Computed values

Task: estimate the Boltzmann equation in r2SCAN+U result for natrochalcite-type H3NaNi2O10S2.
Answer: mean relative phonon linewidth at 300 K (BTE, r2SCAN+U) 20 %

Q: What does Boltzmann equation in r2SCAN+U give for K2MnNaO4 (space group No. 11) (temperature: 300)?
A: The mean relative phonon linewidth at 300 K (BTE, r2SCAN+U) is 11.35 %.

Q: What does Boltzmann equation in r2SCAN+U give for Cl6CrFLi4 (space group No. 146) (temperature: 300)?
A: The mean relative phonon linewidth at 300 K (BTE, r2SCAN+U) is 11.69 %.